{"formula": "TiNiSi-type CoMnGe(1 0 1) surface", "case": "terminated by Ge over Mn", "xc": "DFT-r2SCAN", "work function Φ [eV]": 4.36}
{"formula": "Ru7IrO16", "sg": "Immm", "case": "(001) surface, ending in Ru2O4 over Ru2O4 and Ru2O4", "xc": "DFT-r2SCAN", "work function Φ [eV]": 4.43}